crystal & symmetry & functional & result \\
\hline
C$_{2}$H$_{20}$CdN$_{6}$O$_{12}$S$_{2}$ & P$\bar{1}$ & r2SCAN+SOC & spin-orbit-induced spin splitting in the valence band 0.00 meV; valence-band spin-splitting coefficient α 0.00 eV Å; spin splitting Δ$_{CB}$ 0.00 meV; CB spin-splitting coefficient α 0.00 eV Å \\
Na2SeF6 & P-31m & r2SCAN+SOC & spin-orbit-induced spin splitting in the valence band 0.00 meV; valence-band spin-splitting coefficient α 0.00 eV Å; spin splitting Δ$_{CB}$ 0.00 meV; CB spin-splitting coefficient α 0.00 eV Å \\
double perovskite NaBa$_{2}$ReO$_{6}$ & - & r2SCAN+SOC & spin-orbit-induced spin splitting in the valence band 0.00 meV; valence-band spin-splitting coefficient α 0.00 eV Å; spin splitting Δ$_{CB}$ 0.00 meV; CB spin-splitting coefficient α 0.00 eV Å \\
stannite CuZn$_{2}$GaS$_{4}$ & - & r2SCAN+SOC & spin-orbit-induced spin splitting in the valence band 0.00 meV; spin splitting Δ$_{CB}$ 0.00 meV \\
AgIn(SO$_{4}$)$_{2}$ & C2/m & r2SCAN+SOC & spin-orbit-induced spin splitting in the valence band 0.00 meV; valence-band spin-splitting coefficient α 0.00 eV Å; spin splitting Δ$_{CB}$ 0.00 meV; CB spin-splitting coefficient α 0.00 eV Å \\
Ru$_{3}$(CO)$_{6}$Cl$_{6}$·8H$_{2}$O & P$\bar{1}$ & r2SCAN+SOC & spin-orbit-induced spin splitting in the valence band 0.00 meV; valence-band spin-splitting coefficient α 0.00 eV Å; spin splitting Δ$_{CB}$ 0.00 meV; CB spin-splitting coefficient α 0.00 eV Å \\
Tl4Ca3F10 & I4/mmm & r2SCAN+SOC & spin-orbit-induced spin splitting in the valence band 0.00 meV; valence-band spin-splitting coefficient α 0.00 eV Å; spin splitting Δ$_{CB}$ 0.00 meV; CB spin-splitting coefficient α 0.00 eV Å \\
Ba$_{2}$CdUO$_{6}$ (barium cadmium uranium oxide) & Fm$\bar{3}$m & r2SCAN+SOC & spin-orbit-induced spin splitting in the valence band 0.00 meV; valence-band spin-splitting coefficient α 0.00 eV Å; spin splitting Δ$_{CB}$ 0.00 meV; CB spin-splitting coefficient α 0.00 eV Å \\
Cu6Hg3Sb4S12 & R3 & r2SCAN+SOC & spin-orbit-induced spin splitting in the valence band 0.00 meV; valence-band spin-splitting coefficient α 0.15 eV Å; spin splitting Δ$_{CB}$ 0.00 meV; CB spin-splitting coefficient α 0.08 eV Å \\
Rb$_{2}$ScInO$_{4}$ (rubidium scandium indium oxide) & P$\bar{3}$m1 & r2SCAN+SOC & spin-orbit-induced spin splitting in the valence band 0.00 meV; valence-band spin-splitting coefficient α 0.00 eV Å; spin splitting Δ$_{CB}$ 0.00 meV; CB spin-splitting coefficient α 0.00 eV Å \\
AgZrVO$_{5}$ (silver zirconium vanadium oxide) & C2/c & r2SCAN+SOC & spin-orbit-induced spin splitting in the valence band 0.00 meV; valence-band spin-splitting coefficient α 0.00 eV Å; spin splitting Δ$_{CB}$ 0.00 meV; CB spin-splitting coefficient α 0.00 eV Å \\
Cu$_{2}$GeO$_{3}$ & Cc & r2SCAN+SOC & spin-orbit-induced spin splitting in the valence band 0.00 meV; valence-band spin-splitting coefficient α 0.06 eV Å; spin splitting Δ$_{CB}$ 0.00 meV; CB spin-splitting coefficient α 0.09 eV Å \\
K$_{2}$TaO$_{3}$F & I4mm & r2SCAN+SOC & spin-orbit-induced spin splitting in the valence band 0.00 meV; spin splitting Δ$_{CB}$ 0.00 meV \\
Li$_{2}$PbPdCl$_{8}$ (lithium lead palladium chloride) & P$\bar{1}$ & r2SCAN+SOC & spin-orbit-induced spin splitting in the valence band 0.00 meV; valence-band spin-splitting coefficient α 0.00 eV Å; spin splitting Δ$_{CB}$ 0.00 meV; CB spin-splitting coefficient α 0.00 eV Å \\
C$_{7}$H$_{12}$ClNO$_{3}$S & P$\bar{1}$ & r2SCAN+SOC & spin-orbit-induced spin splitting in the valence band 0.00 meV; valence-band spin-splitting coefficient α 0.00 eV Å; spin splitting Δ$_{CB}$ 0.00 meV; CB spin-splitting coefficient α 0.00 eV Å \\
Ag3CuS2 & I41/a & r2SCAN+SOC & spin-orbit-induced spin splitting in the valence band 0.00 meV; valence-band spin-splitting coefficient α 0.00 eV Å; spin splitting Δ$_{CB}$ 0.00 meV; CB spin-splitting coefficient α 0.00 eV Å \\